{"compound": "aqueous [Co(C₅H₇O₂)₂(H₂O)₂] complex", "system": "octahedral, quartet, ligand bound by 4 carbonyl O; ligand, in any protonation state: acetylacetonate", "method": "ωB97M-V/SMD//B3LYP-D4 with no outer waters", "intrinsic atomic orbital (IAO) charge of the Co atom [e]": 1.39, "mean intrinsic atomic orbital charge per acetylacetonate ligand [e]": -0.76, "mean q_IAO per H₂O ligand [e]": 0.07, "partial charge on the most positive H atom from intrinsic atomic orbital analysis [e]": 0.427, "spin population at the Co center": 2.77}